Calculated properties

α-cristobalite SiO2(101) surface with 4.9 single silanols/nm², etch step (*O)3SiF + CHF3(g) → (*O)2SiF2 + *OCHF2 (CHF3 breaking the Si-O back bond), supercell cross-section 1.63 nm² by r2SCAN+rVV10 → Si-F distance at the transition state (a bond that the reaction forms) 1.68 Å, O-C distance at the transition state (a bond that the reaction forms) 2.43 Å, scissile F–C bond length in the transition structure 2.32 angstrom, scissile Si–O bond length in the transition structure 1.74 angstrom
dimerized Si0.5Ge0.5(100)-(2×1) with all dimer atoms singly capped by hydrogen, etch step (*GeH)(*Si)2SiF + HF(g) → (*GeH)(*Si)SiF2 + *SiH (HF breaking the Si-Si back bond), initial coordination shell of Si: F at 1.62 Å, two Si at 2.35 and 2.36 Å, Ge at 2.46 Å, rupture of the 2.36 Å bond, supercell area 1.22 nm² by r2SCAN+rVV10 (remark: one random arrangement of the alloy) → Si-F distance at the transition state (a bond that the reaction forms) 1.95 Å, Si-H distance at the transition state (a bond that the reaction forms) 1.79 Å, scissile F–H bond length in the transition structure 1.17 angstrom, TS bond distance of the Si–Si bond cleaved in the reaction 2.73 angstrom, TS imag. freq. (lower limit) 873 cm-1